First-principles data

rhombohedral Sn2PbSi (space group R3m); LDA; electronic DOS in a window of about ±0.2 eV centered on the Fermi energy 0.137 states/eV per atom
cubic TaAl2 (space group Fm-3m); PBEsol; electronic DOS in a window of about ±0.2 eV centered on the Fermi energy 1.056 states/eV per atom; average vF 3.707 10⁵ m/s
tetragonal gallium(III) antimonide (space group P4/mmm); r2SCAN; electronic DOS in a window of about ±0.2 eV centered on the Fermi energy 0.439 states/eV per atom
LaTiGa4 (space group P6/mmm); PBE; electronic DOS in a window of about ±0.2 eV centered on the Fermi energy 0.590 states/eV per atom